Ba3Ge6O12N2 (space group P-3) by DFT (r2SCAN) → average phonon frequency of the Ba atoms 82 cm-1, average phonon frequency of the Ge atoms 294 cm-1, average phonon frequency of the O atoms 439 cm-1, average phonon frequency of the N atoms 638 cm-1
CaMg2N2 (space group P-3m1) by DFT (r2SCAN) → average phonon frequency of the Ca atoms 211 cm-1, average phonon frequency of the Mg atoms 339 cm-1, average phonon frequency of the N atoms 432 cm-1